amorphous gallium zinc oxide with an atomic Ga:Zn ratio of 1:1, O atom (neighbours Ga at 1.85 Å (which has 4 O), Ga at 1.85 Å (3 O), Zn at 2.04 Å (4 O); 2.52 Å from the defect) at an O vacancy (charge +1; the missing O was bonded to 2 Ga and 2 Zn; nearest metals Ga at 1.7 Å, Zn at 2.0 Å, Ga at 2.5 Å, Zn at 2.7 Å and Zn at 2.9 Å) by LAK on r²SCAN geometries (remark: not checked against measurements; a learned potential made the glass; this form is never the stable one in HSE06) → ¹⁷O isotropic hfcc -87.0 MHz, oxygen-17 principal hyperfine parameter A of smallest magnitude -75.0 MHz, intermediate-magnitude principal value of the ¹⁷O hyperfine tensor -76.0 MHz, ¹⁷O hyperfine principal value (largest in magnitude) -109 MHz
amorphous In-Ga-Zn oxide (In:Ga:Zn = 1:1:2), O atom (neighbours Zn at 1.98 Å (which has 4 O), Zn at 2.00 Å (4 O), In at 2.17 Å (6 O), In at 2.22 Å (6 O); 4.87 Å from the defect) at interstitial H (charge 0; as H on metal; nearest metals Zn at 1.7 Å, Zn at 2.0 Å, Ga at 2.6 Å, Ga at 3.3 Å and In at 3.3 Å) by HSE06 on r²SCAN geometries (remark: a learned potential made the glass; the structure isn't a minimum in HSE06; this form is never the stable one in HSE06) → ¹⁷O isotropic hfcc -8.1 MHz, oxygen-17 principal hyperfine parameter A of smallest magnitude 0.8 MHz, intermediate-magnitude principal value of the ¹⁷O hyperfine tensor 1.0 MHz, ¹⁷O hyperfine principal value (largest in magnitude) -25.9 MHz
amorphous In-Ga-Zn oxide (In:Ga:Zn = 3:2:1), O atom (neighbours Ga at 1.85 Å (which has 3 O), In at 2.10 Å (5 O), In at 2.14 Å (5 O); 2.1 Å from the defect) at an O vacancy (charge +1; the missing O was bonded to 3 In and 1 Ga; nearest metals Ga at 1.5 Å, In at 1.9 Å, In at 2.3 Å, In at 2.9 Å and Ga at 3.7 Å) by HSE06 on r²SCAN geometries (remark: not checked against measurements; a learned potential made the glass; this form is never the stable one in HSE06) → ¹⁷O isotropic hfcc -50.8 MHz, oxygen-17 principal hyperfine parameter A of smallest magnitude -40.3 MHz, intermediate-magnitude principal value of the ¹⁷O hyperfine tensor -40.8 MHz, ¹⁷O hyperfine principal value (largest in magnitude) -71.3 MHz
amorphous indium zinc oxide with an atomic In:Zn ratio of 1:2, O atom (neighbours Zn at 1.97 Å (which has 4 O), Zn at 2.02 Å (4 O), In at 2.17 Å (4 O), In at 2.34 Å (6 O); 2.89 Å from the defect) at an O vacancy (charge +1; the missing O was bonded to 2 In and 2 Zn; nearest metals In at 2.0 Å, Zn at 2.3 Å, Zn at 2.5 Å, In at 2.7 Å and Zn at 3.2 Å) by DFT (r2SCAN) (remark: not checked against measurements; a learned potential made the glass; it may ionize in a larger cell; this form is never the stable one in HSE06) → ¹⁷O isotropic hfcc -63.4 MHz, oxygen-17 principal hyperfine parameter A of smallest magnitude -52.0 MHz, intermediate-magnitude principal value of the ¹⁷O hyperfine tensor -52.2 MHz, ¹⁷O hyperfine principal value (largest in magnitude) -86.0 MHz
amorphous InGaZnO4 (cooled at 270 K/ps), O atom (neighbours Ga at 1.80 Å (which has 3 O), Zn at 1.94 Å (5 O), In at 2.11 Å (6 O); 2.75 Å from the defect) at an O vacancy (charge +1; the missing O was bonded to 1 In, 1 Ga and 2 Zn; nearest metals Ga at 1.8 Å, Zn at 2.1 Å, In at 2.3 Å, Zn at 2.7 Å and Ga at 3.5 Å) by HSE06 on r²SCAN geometries (remark: not checked against measurements; a learned potential made the glass; it may ionize in a larger cell; this form is never the stable one in HSE06) → ¹⁷O isotropic hfcc -45.5 MHz, oxygen-17 principal hyperfine parameter A of smallest magnitude -30.7 MHz, intermediate-magnitude principal value of the ¹⁷O hyperfine tensor -31.0 MHz, ¹⁷O hyperfine principal value (largest in magnitude) -74.7 MHz
amorphous indium gallium zinc oxide with an atomic ratio of In:Ga:Zn = 2:3:1, O atom (neighbours Ga at 1.84 Å (which has 4 O), In at 2.12 Å (4 O), In at 2.24 Å (6 O); 3.26 Å from the defect) at an O vacancy (charge +1; the missing O was bonded to 2 In and 1 Ga; nearest metals In at 1.7 Å, Ga at 1.8 Å, In at 2.5 Å, Ga at 2.9 Å and Zn at 3.0 Å) by HSE06 on r²SCAN geometries (remark: not checked against measurements; a learned potential made the glass; this form is never the stable one in HSE06) → ¹⁷O isotropic hfcc -45.2 MHz, oxygen-17 principal hyperfine parameter A of smallest magnitude -30.7 MHz, intermediate-magnitude principal value of the ¹⁷O hyperfine tensor -30.8 MHz, ¹⁷O hyperfine principal value (largest in magnitude) -74.2 MHz
amorphous In-Ga oxide (In:Ga = 1:5), O atom (neighbours Ga at 1.89 Å (which has 3 O), Ga at 1.93 Å (5 O), Ga at 1.94 Å (4 O); 2.62 Å from the defect) at an O vacancy holding one H (charge 0; as H on metal; the missing O was bonded to 3 Ga; nearest metals Ga at 1.8 Å, Ga at 1.9 Å, Ga at 2.2 Å, Ga at 3.3 Å and In at 3.9 Å) by HSE06 on r²SCAN geometries (remark: not checked against measurements; a learned potential made the glass; the structure isn't a minimum in HSE06; this form is never the stable one in HSE06) → ¹⁷O isotropic hfcc -92.0 MHz, oxygen-17 principal hyperfine parameter A of smallest magnitude -82.0 MHz, intermediate-magnitude principal value of the ¹⁷O hyperfine tensor -83.0 MHz, ¹⁷O hyperfine principal value (largest in magnitude) -110 MHz
amorphous indium gallium zinc oxide with an atomic ratio of In:Ga:Zn = 2:1:3, O atom (neighbours Zn at 2.04 Å (which has 5 O), In at 2.07 Å (3 O), In at 2.18 Å (6 O), In at 2.27 Å (6 O); 2.77 Å from the defect) at an O vacancy (charge +1; the missing O was bonded to 1 In and 2 Zn; nearest metals In at 1.4 Å, Zn at 2.5 Å, Zn at 2.8 Å, In at 3.0 Å and Zn at 3.2 Å) by DFT (r2SCAN) (remark: not checked against measurements; a learned potential made the glass; this form is never the stable one in HSE06) → ¹⁷O isotropic hfcc -42.6 MHz, oxygen-17 principal hyperfine parameter A of smallest magnitude -27.1 MHz, intermediate-magnitude principal value of the ¹⁷O hyperfine tensor -27.9 MHz, ¹⁷O hyperfine principal value (largest in magnitude) -73.0 MHz
Ga2O3 with an amorphous structure, O atom (neighbours Ga at 1.85 Å (which has 4 O), Ga at 1.88 Å (5 O), Ga at 1.93 Å (3 O); 3.13 Å from the defect) at an O vacancy holding one H (charge 0; as H on metal; the missing O was bonded to 3 Ga; nearest metals Ga at 1.8 Å, Ga at 2.2 Å, Ga at 2.2 Å, Ga at 3.0 Å and Ga at 3.2 Å) by LAK on r²SCAN geometries (remark: not checked against measurements; a learned potential made the glass; this form is never the stable one in HSE06) → ¹⁷O isotropic hfcc -97.0 MHz, oxygen-17 principal hyperfine parameter A of smallest magnitude -84.0 MHz, intermediate-magnitude principal value of the ¹⁷O hyperfine tensor -84.0 MHz, ¹⁷O hyperfine principal value (largest in magnitude) -123 MHz
amorphous indium gallium zinc oxide with an atomic ratio of In:Ga:Zn = 4:2:3, O atom (neighbours Zn at 1.98 Å (which has 4 O), In at 2.06 Å (4 O), In at 2.18 Å (6 O), In at 2.20 Å (6 O); 3.22 Å from the defect) at an O vacancy (charge +1; the missing O was bonded to 3 In and 1 Zn; nearest metals Zn at 2.0 Å, In at 2.1 Å, In at 2.5 Å, In at 3.0 Å and Zn at 3.6 Å) by HSE06 on r²SCAN geometries (remark: not checked against measurements; a learned potential made the glass; it may ionize in a larger cell; this form is never the stable one in HSE06) → ¹⁷O isotropic hfcc -39.1 MHz, oxygen-17 principal hyperfine parameter A of smallest magnitude -31.9 MHz, intermediate-magnitude principal value of the ¹⁷O hyperfine tensor -32.0 MHz, ¹⁷O hyperfine principal value (largest in magnitude) -53.4 MHz
amorphous indium gallium zinc oxide with an atomic ratio of In:Ga:Zn = 1:3:6, O atom (neighbours Ga at 1.88 Å (which has 3 O), Zn at 2.04 Å (4 O), Zn at 2.10 Å (4 O), Zn at 2.16 Å (5 O); 3.1 Å from the defect) at an O vacancy (charge +1; the missing O was bonded to 1 Ga and 2 Zn; nearest metals Zn at 1.7 Å, Ga at 1.7 Å, Zn at 2.3 Å, Zn at 2.6 Å and Ga at 3.3 Å) by LAK on r²SCAN geometries (remark: not checked against measurements; a learned potential made the glass; this form is never the stable one in HSE06) → ¹⁷O isotropic hfcc -34.5 MHz, oxygen-17 principal hyperfine parameter A of smallest magnitude -21.8 MHz, intermediate-magnitude principal value of the ¹⁷O hyperfine tensor -22.2 MHz, ¹⁷O hyperfine principal value (largest in magnitude) -59.4 MHz
amorphous indium gallium oxide with an atomic In:Ga ratio of 1:2, O atom (neighbours Ga at 1.94 Å (which has 6 O), Ga at 1.98 Å (5 O), Ga at 2.12 Å (4 O), In at 2.20 Å (6 O); 3.1 Å from the defect) at an O vacancy (charge +1; the missing O was bonded to 2 In and 1 Ga; nearest metals Ga at 1.9 Å, In at 2.7 Å, Ga at 3.0 Å, Ga at 3.2 Å and In at 3.2 Å) by HSE06 on r²SCAN geometries (remark: not checked against measurements; a learned potential made the glass; it may ionize in a larger cell; this form is never the stable one in HSE06) → ¹⁷O isotropic hfcc -60.7 MHz, oxygen-17 principal hyperfine parameter A of smallest magnitude -50.2 MHz, intermediate-magnitude principal value of the ¹⁷O hyperfine tensor -50.4 MHz, ¹⁷O hyperfine principal value (largest in magnitude) -81.6 MHz
amorphous gallium zinc oxide with an atomic Ga:Zn ratio of 1:5, O atom (neighbours Ga at 1.79 Å (which has 3 O), Zn at 1.93 Å (4 O), Zn at 2.04 Å (4 O); 2.87 Å from the defect) at an O vacancy (charge +1; the missing O was bonded to 1 Ga and 2 Zn; nearest metals Ga at 1.8 Å, Zn at 1.9 Å, Zn at 2.0 Å, Zn at 3.2 Å and Ga at 3.2 Å) by DFT (r2SCAN) (remark: not checked against measurements; a learned potential made the glass; this form is never the stable one in HSE06) → ¹⁷O isotropic hfcc -25.7 MHz, oxygen-17 principal hyperfine parameter A of smallest magnitude -12.4 MHz, intermediate-magnitude principal value of the ¹⁷O hyperfine tensor -13.1 MHz, ¹⁷O hyperfine principal value (largest in magnitude) -51.7 MHz
amorphous In-Ga-Zn oxide (In:Ga:Zn = 1:2:1), O atom (neighbours Ga at 1.84 Å (which has 3 O), Ga at 1.90 Å (4 O), Ga at 1.92 Å (4 O); 2.83 Å from the defect) at an O vacancy (charge +1; the missing O was bonded to 3 Ga; nearest metals Ga at 1.8 Å, Ga at 1.9 Å, Ga at 2.1 Å, Zn at 2.7 Å and Ga at 3.6 Å) by HSE06 on r²SCAN geometries (remark: not checked against measurements; a learned potential made the glass; this form is never the stable one in HSE06) → ¹⁷O isotropic hfcc -57.3 MHz, oxygen-17 principal hyperfine parameter A of smallest magnitude -45.5 MHz, intermediate-magnitude principal value of the ¹⁷O hyperfine tensor -46.1 MHz, ¹⁷O hyperfine principal value (largest in magnitude) -80.5 MHz
amorphous indium zinc oxide with an atomic In:Zn ratio of 1:1, O atom (neighbours In at 2.07 Å (which has 4 O), Zn at 2.10 Å (5 O), In at 2.12 Å (5 O), In at 2.16 Å (5 O); 2.83 Å from the defect) with the most spin in its sphere at an O vacancy (charge +1; the missing O was bonded to 3 In; nearest metals In at 2.2 Å, In at 2.2 Å, In at 2.4 Å, Zn at 3.2 Å and Zn at 3.4 Å) by LAK on r²SCAN geometries (remark: not checked against measurements; a learned potential made the glass; it may ionize in a larger cell; this form is never the stable one in HSE06) → ¹⁷O isotropic hfcc -88.0 MHz, oxygen-17 principal hyperfine parameter A of smallest magnitude -73.0 MHz, intermediate-magnitude principal value of the ¹⁷O hyperfine tensor -73.0 MHz, ¹⁷O hyperfine principal value (largest in magnitude) -119 MHz
amorphous indium gallium zinc oxide with an atomic ratio of In:Ga:Zn = 5:1:3, O atom (neighbours Zn at 1.91 Å (which has 4 O), In at 2.06 Å (3 O), In at 2.16 Å (6 O), Zn at 2.21 Å (5 O); 3.43 Å from the defect) at an O vacancy holding one H (charge 0; as H on metal; the missing O was bonded to 2 In, 1 Ga and 1 Zn; nearest metals Ga at 2.0 Å, In at 2.1 Å, In at 2.2 Å, Zn at 2.4 Å and In at 3.4 Å) by DFT (r2SCAN) (remark: not checked against measurements; a learned potential made the glass; this form is never the stable one in HSE06) → ¹⁷O isotropic hfcc -25.0 MHz, oxygen-17 principal hyperfine parameter A of smallest magnitude -15.1 MHz, intermediate-magnitude principal value of the ¹⁷O hyperfine tensor -15.3 MHz, ¹⁷O hyperfine principal value (largest in magnitude) -44.7 MHz
amorphous gallium zinc oxide with an atomic Ga:Zn ratio of 5:1, O atom (neighbours Ga at 1.86 Å (which has 3 O), Ga at 1.88 Å (4 O), Zn at 1.97 Å (4 O); 2.98 Å from the defect) at an O vacancy (charge +1; the missing O was bonded to 2 Ga and 1 Zn; nearest metals Ga at 1.5 Å, Zn at 2.3 Å, Ga at 2.4 Å, Ga at 3.0 Å and Zn at 3.5 Å) by HSE06 on r²SCAN geometries (remark: not checked against measurements; a learned potential made the glass; this form is never the stable one in HSE06) → ¹⁷O isotropic hfcc -55.3 MHz, oxygen-17 principal hyperfine parameter A of smallest magnitude -46.8 MHz, intermediate-magnitude principal value of the ¹⁷O hyperfine tensor -47.4 MHz, ¹⁷O hyperfine principal value (largest in magnitude) -71.7 MHz
amorphous gallium zinc oxide with an atomic Ga:Zn ratio of 2:1, O atom (neighbours Ga at 1.81 Å (which has 4 O), Ga at 1.87 Å (5 O), Zn at 2.13 Å (4 O); 2.39 Å from the defect) at interstitial H (charge 0; as H on metal; nearest metals Zn at 1.8 Å, Zn at 1.9 Å, Zn at 2.8 Å, Zn at 3.1 Å and Ga at 3.3 Å) by DFT (r2SCAN) (remark: a learned potential made the glass; this form is never the stable one in HSE06) → ¹⁷O isotropic hfcc -38.0 MHz, oxygen-17 principal hyperfine parameter A of smallest magnitude -28.0 MHz, intermediate-magnitude principal value of the ¹⁷O hyperfine tensor -28.1 MHz, ¹⁷O hyperfine principal value (largest in magnitude) -57.7 MHz
amorphous indium gallium oxide with an atomic In:Ga ratio of 3:1, O atom (neighbours In at 2.04 Å (which has 5 O), In at 2.14 Å (6 O), In at 2.17 Å (5 O); 5.48 Å from the defect) at an O vacancy holding one H (charge 0; as H on metal; the missing O was bonded to 2 In and 2 Ga; nearest metals Ga at 2.0 Å, In at 2.3 Å, Ga at 2.4 Å, In at 2.4 Å and Ga at 3.4 Å) by DFT (r2SCAN) (remark: not checked against measurements; a learned potential made the glass; it may ionize in a larger cell; this form is never the stable one in HSE06) → ¹⁷O isotropic hfcc -65.1 MHz, oxygen-17 principal hyperfine parameter A of smallest magnitude -55.8 MHz, intermediate-magnitude principal value of the ¹⁷O hyperfine tensor -56.0 MHz, ¹⁷O hyperfine principal value (largest in magnitude) -83.6 MHz
amorphous indium gallium zinc oxide with an atomic ratio of In:Ga:Zn = 2:1:1, O atom (neighbours In at 2.17 Å (which has 5 O), In at 2.22 Å (6 O), In at 2.27 Å (6 O), In at 2.28 Å (6 O); 4.55 Å from the defect) at an O vacancy holding one H (charge 0; as H on metal; the missing O was bonded to 1 In, 1 Ga and 1 Zn; nearest metals Zn at 2.0 Å, Ga at 2.2 Å, In at 2.2 Å, Ga at 3.0 Å and Zn at 3.5 Å) by HSE06 on r²SCAN geometries (remark: not checked against measurements; a learned potential made the glass; the structure isn't a minimum in HSE06; it may ionize in a larger cell; this form is never the stable one in HSE06) → ¹⁷O isotropic hfcc -29.6 MHz, oxygen-17 principal hyperfine parameter A of smallest magnitude -23.5 MHz, intermediate-magnitude principal value of the ¹⁷O hyperfine tensor -23.7 MHz, ¹⁷O hyperfine principal value (largest in magnitude) -41.7 MHz
amorphous indium gallium zinc oxide with an atomic ratio of In:Ga:Zn = 1:3:2, O atom (neighbours Ga at 1.86 Å (which has 3 O), Ga at 1.87 Å (4 O), Ga at 1.88 Å (4 O); 3.07 Å from the defect) at an O vacancy (charge +1; the missing O was bonded to 2 Ga and 1 Zn; nearest metals Ga at 1.6 Å, Zn at 1.9 Å, Ga at 2.5 Å, Ga at 3.0 Å and In at 3.5 Å) by LAK on r²SCAN geometries (remark: not checked against measurements; a learned potential made the glass; it may ionize in a larger cell; this form is never the stable one in HSE06) → ¹⁷O isotropic hfcc -73.7 MHz, oxygen-17 principal hyperfine parameter A of smallest magnitude -65.6 MHz, intermediate-magnitude principal value of the ¹⁷O hyperfine tensor -65.8 MHz, ¹⁷O hyperfine principal value (largest in magnitude) -89.7 MHz
amorphous indium zinc oxide with an atomic In:Zn ratio of 2:1, O atom (neighbours Zn at 1.93 Å (which has 4 O), Zn at 2.01 Å (4 O), In at 2.19 Å (6 O), In at 2.34 Å (6 O); 2.45 Å from the defect) at interstitial H (charge 0; as H on metal; nearest metals Zn at 1.7 Å, Zn at 2.4 Å, In at 2.8 Å, In at 3.1 Å and Zn at 3.2 Å) by DFT (r2SCAN) (remark: a learned potential made the glass; the structure isn't a minimum in HSE06; this form is never the stable one in HSE06) → ¹⁷O isotropic hfcc -37.2 MHz, oxygen-17 principal hyperfine parameter A of smallest magnitude -23.5 MHz, intermediate-magnitude principal value of the ¹⁷O hyperfine tensor -23.8 MHz, ¹⁷O hyperfine principal value (largest in magnitude) -64.3 MHz
amorphous indium zinc oxide with an atomic In:Zn ratio of 5:1, O atom (neighbours Zn at 1.90 Å (which has 4 O), Zn at 2.03 Å (4 O), Zn at 2.05 Å (4 O), In at 2.23 Å (6 O); 2.38 Å from the defect) at interstitial H (charge 0; as H on metal; nearest metals Zn at 1.9 Å, Zn at 2.8 Å, Zn at 3.0 Å, In at 3.0 Å and In at 3.1 Å) by LAK on r²SCAN geometries (remark: a learned potential made the glass; this form is never the stable one in HSE06) → ¹⁷O isotropic hfcc -47.6 MHz, oxygen-17 principal hyperfine parameter A of smallest magnitude -32.2 MHz, intermediate-magnitude principal value of the ¹⁷O hyperfine tensor -32.9 MHz, ¹⁷O hyperfine principal value (largest in magnitude) -77.7 MHz
amorphous gallium zinc oxide with an atomic Ga:Zn ratio of 1:2, O atom (neighbours Ga at 1.86 Å (which has 4 O), Zn at 1.96 Å (4 O), Zn at 1.97 Å (4 O), Zn at 2.49 Å (5 O); 2.42 Å from the defect) at an O vacancy (charge +1; the missing O was bonded to 2 Ga and 1 Zn; nearest metals Zn at 1.8 Å, Ga at 1.9 Å, Ga at 2.3 Å, Zn at 2.8 Å and Ga at 3.4 Å) by LAK on r²SCAN geometries (remark: not checked against measurements; a learned potential made the glass; it may ionize in a larger cell; this form is never the stable one in HSE06) → ¹⁷O isotropic hfcc -100 MHz, oxygen-17 principal hyperfine parameter A of smallest magnitude -84.0 MHz, intermediate-magnitude principal value of the ¹⁷O hyperfine tensor -84.0 MHz, ¹⁷O hyperfine principal value (largest in magnitude) -132 MHz
amorphous indium gallium oxide with an atomic In:Ga ratio of 1:1, O atom (neighbours Ga at 1.84 Å (which has 4 O), In at 2.05 Å (3 O), In at 2.19 Å (5 O); 1.9 Å from the defect) at an O vacancy holding one H (charge 0; as H on metal; the missing O was bonded to 3 In and 1 Ga; nearest metals In at 1.6 Å, Ga at 2.2 Å, In at 2.3 Å, In at 3.3 Å and Ga at 3.6 Å) by DFT (r2SCAN) (remark: not checked against measurements; a learned potential made the glass; this form is never the stable one in HSE06) → ¹⁷O isotropic hfcc -36.5 MHz, oxygen-17 principal hyperfine parameter A of smallest magnitude -22.0 MHz, intermediate-magnitude principal value of the ¹⁷O hyperfine tensor -22.2 MHz, ¹⁷O hyperfine principal value (largest in magnitude) -65.3 MHz
amorphous indium zinc oxide with an atomic In:Zn ratio of 1:3, O atom (neighbours Zn at 1.90 Å (which has 3 O), Zn at 1.96 Å (4 O), Zn at 1.97 Å (4 O), Zn at 2.19 Å (5 O); 3.84 Å from the defect) at an O vacancy holding one H (charge 0; as H on metal; the missing O was bonded to 2 In and 2 Zn; nearest metals Zn at 2.0 Å, In at 2.1 Å, In at 2.4 Å, Zn at 3.0 Å and Zn at 3.1 Å) by LAK on r²SCAN geometries (remark: not checked against measurements; a learned potential made the glass; this form is never the stable one in HSE06) → ¹⁷O isotropic hfcc -36.4 MHz, oxygen-17 principal hyperfine parameter A of smallest magnitude -24.7 MHz, intermediate-magnitude principal value of the ¹⁷O hyperfine tensor -25.0 MHz, ¹⁷O hyperfine principal value (largest in magnitude) -59.5 MHz
amorphous indium gallium zinc oxide with an atomic ratio of In:Ga:Zn = 3:1:1, O atom (neighbours Ga at 1.87 Å (which has 3 O), In at 2.07 Å (4 O), In at 2.17 Å (5 O); 2.15 Å from the defect) at an O vacancy (charge +1; the missing O was bonded to 2 In and 1 Ga; nearest metals Ga at 1.9 Å, In at 2.2 Å, In at 2.6 Å, In at 3.5 Å and In at 3.7 Å) by DFT (r2SCAN) (remark: not checked against measurements; a learned potential made the glass; it may ionize in a larger cell; this form is never the stable one in HSE06) → ¹⁷O isotropic hfcc -112 MHz, oxygen-17 principal hyperfine parameter A of smallest magnitude -106 MHz, intermediate-magnitude principal value of the ¹⁷O hyperfine tensor -106 MHz, ¹⁷O hyperfine principal value (largest in magnitude) -123 MHz